First-principles data

Crystal	Space group	System	measured	Theory	Remark	Surface energy per unit area [J m-2]
LiAuO (100) surface	I4/mmm, tetragonal	thickness t = 9.2 Å	-	r2SCAN+SOC	doubtful: it includes the strain energy of another functional's geometry	1.88
γ′-TiCo3 (111) surface	-	thickness t = 10.2 Å	-	PET-OMat-S (machine-learned potential)	-	2.24
B11 TiCu (100) surface	-	thickness t = 4.6 Å	-	WC	doubtful: it includes the strain energy of another functional's geometry	2.27
alpha-Ta (110) surface	-	thickness t = 13.9 Å	Ta (Im-3m): mean surface energy = 2.5 J/m² (solid at melting point)	EAM (force field)	-	1.97
ZrTa2C3	Immm	(001) surface, 4.8 Å film	-	DFT-PBE	-	3.84
alpha-KHF2 (100) surface	I4/mcm, tetragonal	thickness t = 5.6 Å	-	DFT (LDA)	doubtful: it includes the strain energy of another functional's geometry	0.34
Co2GaAl2 (11-20) surface	P3m1, trigonal	thickness t = 4.0 Å	-	DFT-PBEsol	-	1.87
Ti (11-20) surface	P6/mmm, hexagonal	thickness t = 4.6 Å	Ti (phase not stated): mean surface energy = 1.69 J/m² (solid-vapor, at the melting point)	DFT-r2SCAN	doubtful: it includes the strain energy of another functional's geometry	2.17
alpha-V2O5 (010) surface	-	thickness t = 11.5 Å	-	DFT-PBEsol	-	0.70
LaCuCoGe2 (100) surface	I-4m2, tetragonal	thickness t = 4.1 Å	-	PET-OMat-S (machine-learned potential)	-	1.06
InGa2Al2As5 (010) surface	Cm, monoclinic	thickness t = 4.1 Å	-	PBE+D3	doubtful: it includes the strain energy of another functional's geometry	0.63
NbVP2 (010) surface	Imm2, orthorhombic	thickness t = 6.6 Å	-	DFT-PBE	-	2.17
In3AlP4 (010) surface	Cm, monoclinic	thickness t = 6.2 Å	-	SevenNet-l3i5 (machine-learned potential)	-	0.66
PdPtTe2 (11-20) surface	R3m, rhombohedral	thickness t = 4.0 Å	-	DFT-PBEsol	-	0.64
ZrTiO4 (100) surface	I-4m2, tetragonal	thickness t = 3.9 Å	-	DFT-PBE	-	0.55
rock-salt ZrN (001) surface	Fm-3m, cubic	thickness t = 11.4 Å	-	DFT-PBEsol	-	1.62
Si2N2O	Cmc21	(110) surface, 14.1 Å film	-	PBE+D4	doubtful: it includes the strain energy of another functional's geometry	2.06
ScAl5N6 (010) surface	C2/m, monoclinic	thickness t = 13.2 Å	-	vdW-DF-cx	doubtful: it includes the strain energy of another functional's geometry	3.81
CoB (001) surface	Pnma, orthorhombic	thickness t = 7.8 Å	-	MACE-MPA-0 (machine-learned potential)	-	2.58
w-BN	P63mc	(10-10) surface, 11.0 Å film	-	DFT-PBEsol	-	2.30
HfSnO4 (010) surface	Cmmm, orthorhombic	thickness t = 6.8 Å	-	DFT-PBE	doubtful: it includes the strain energy of another functional's geometry	0.93
PtSeTe (11-20) surface	P3m1, trigonal	thickness t = 9.8 Å	-	DFT-PBEsol	doubtful: it includes the strain energy of another functional's geometry	0.91
thortveitite-type In2Ge2O7 (110) surface	-	thickness t = 10.6 Å	-	DFT-PBE	-	0.74
GaSe (11-20) surface	P6_3/mmc, hexagonal	thickness t = 3.8 Å	-	DFT-PBE	-	0.13